| Compound | Symmetry | System | Theory | Remark | Total spin magnetic moment of the cell [μ_B] | Maximum site-projected spin moment [μ_B] |
|---|---|---|---|---|---|---|
| Al7P4As3 | #160 | neutral As monovacancy (site 2 of 3), 42-atom cell | PBEsol+D3(BJ) | doubtful | 0.003 | 0.000 |
| BaSrTi2O6 | I4mm | neutral Ba vacancy, 40-atom cell | optB88-vdW | doubtful: the moment doesn't fit the electron count, so bands are partly filled on this k-mesh | 0.831 | 0.051 |
| B3 TiC | - | neutral Ti monovacancy, 32-atom cell | LDA | - | 1.981 | 0.128 |
| Y2ScInN4 | #160 | C-for-N substitution (next to 3 In and 3 Y), 25% C | PBEsol | doubtful | 0.085 | 0.037 |